Computed values

According to HSE06, the magnesium silicide MgSi2 (R-3m, no. 166) has a computed bandgap energy of 0.00 eV.
At the DD-RSH-CAM level, NaBa4CuC2O10 (I-42m, no. 121) shows a computed bandgap energy of 5.10 eV.
According to PET-MAD-S 1.6 (machine-learned potential), Sc2SnSe4 (Fd-3m) has a volume per atom of 27.5 Å^3/atom.
At the GGA-PBEsol level, Cs2Cd2SPo2 (C2/m, no. 12) (uniaxial strain ε = +3% along [001]) shows a volume per atom of 38.5 Å^3/atom.
According to HSEsol, the Sr-Ag-In compound SrAgIn (Imm2, no. 44) has a computed bandgap energy of 0.00 eV.
At the LDA level, H5NCl2 (Imm2, no. 44) (P = 4 GPa) (remark: without LO-TO splitting) shows a highest optical phonon frequency at Γ of 3104 cm⁻¹.
According to BEEF-vdW, SrMg2PtPb (I4mm) has an electronic density of states near the Fermi level (within about 0.2 eV) of 0.604 states/eV per atom.
In experiments on unstrained Mg2Si (antifluorite, Fm-3m), the band gap is 0.78 eV (indirect, extrapolated to 0 K, electrical measurements). At the r²SCAN level, cubic Mg2Si (ε_biax = +3% in the (110) plane, all other strains zero) shows a computed bandgap energy of 0.35 eV.